First-principles data

Li3F2 (P-3m1, No. 164); DFT (PBE); formation enthalpy -2.29 eV atom⁻¹
ZnC2 (P-3m1, No. 164); DFT-LDA; formation enthalpy 0.04 eV atom⁻¹
SiH2 (Pnma); r²SCAN+rVV10; formation enthalpy 0.05 eV atom⁻¹
Zn3NaBO5 (P1, No. 1); r2SCAN meta-GGA; formation enthalpy -1.86 eV atom⁻¹
ZrCl3 (P-62m, No. 189); r²SCAN+D4; formation enthalpy -2.11 eV atom⁻¹ [expt.: ZrCl3 (phase not stated): formation enthalpy = -178.6 kcal/mol (298 K)]
Sn3Ca2Te5 (R-3m, No. 166); r²SCAN+rVV10; formation enthalpy -0.92 eV atom⁻¹
Zr(OH)2F2·5H2O (P2/c, No. 13); r²SCAN+rVV10; formation enthalpy -1.59 eV atom⁻¹
OsCs2O4 (P2_1/c, No. 14); r2SCAN meta-GGA; formation enthalpy -1.52 eV atom⁻¹
La4Bi2O10SSe2 (P1, No. 1); r2SCAN meta-GGA; formation enthalpy -2.51 eV atom⁻¹
ordered K0.5Na0.5H (Fd-3m, No. 227); r²SCAN+rVV10; formation enthalpy -0.27 eV atom⁻¹
RbB2F7 (P1, No. 1); r²SCAN+rVV10; formation enthalpy -3.18 eV atom⁻¹
Ru3TaB (Pm-3m, No. 221); r2SCAN meta-GGA; formation enthalpy -0.34 eV atom⁻¹
In4NiSr (Cmcm, No. 63); r²SCAN+rVV10; formation enthalpy -0.40 eV atom⁻¹
CaO2 (C2/c, No. 15); r2SCAN meta-GGA; formation enthalpy -2.16 eV atom⁻¹ [expt.: CaO2 (tetragonal, I4/mmm): formation enthalpy = -2.28 eV/atom]
TlAuS2O8 (C2/m, No. 12); r²SCAN+rVV10; formation enthalpy -1.15 eV atom⁻¹
Zn4Ge3Mo3O16 (Pmn2_1, No. 31); r²SCANh; formation enthalpy -1.88 eV atom⁻¹
SrSb2SeF (I4/mmm, No. 139); r²SCAN+rVV10; formation enthalpy -1.79 eV atom⁻¹
Zr4Cs3Se8 (R3m, No. 160); r²SCAN+rVV10; formation enthalpy -1.60 eV atom⁻¹
Na3N (R-3m, No. 166); r2SCAN meta-GGA; formation enthalpy -0.03 eV atom⁻¹
SnGeO3 (R-3, No. 148); r2SCAN meta-GGA; formation enthalpy -1.67 eV atom⁻¹
Heusler MnCo2Sb; r2SCAN meta-GGA; formation enthalpy -0.17 eV atom⁻¹
InTl5Dy2 (Amm2, No. 38); r2SCAN meta-GGA; formation enthalpy -0.27 eV atom⁻¹
Hg2BaNa5 (P4/mmm, No. 123); r²SCAN+rVV10; formation enthalpy -0.20 eV atom⁻¹
WHg2O4 (C2/c, No. 15); r²SCAN+D4; formation enthalpy -1.51 eV atom⁻¹ [expt.: WHg2O4 (phase not stated): formation enthalpy = -958 kJ/mol (298 K)]